Simulation summary

* uncharged aqueous species [Fe(NO₃)₂(H₂O)₃], pentagonal bipyramidal, quintet, ligand bound by 4 O; ligand, in any protonation state: nitrate: B3LYP-D4/C-PCM with 12 explicit outer waters Fe–O(ligand) distance (mean) 2.309 angstrom, mean Fe–O(water) bond distance 2.128 angstrom, number of hydrogen bonds accepted from the solute by outer-shell water molecules 6, total number of HBs accepted from the outer solvating waters 6